Computed values

an O vacancy near the interface of orthorhombic HfO2(100) on amorphous Al2O3, 4.2 Å into the amorphous Al2O3 from interface 1, at a site bonded to 3 Al by hybrid DFT (HSE06) (remark: one site in one model; this method missed its lab check) → isotropic Al-27 hyperfine coupling of the atom with the most spin (charge state +1) 799.3 MHz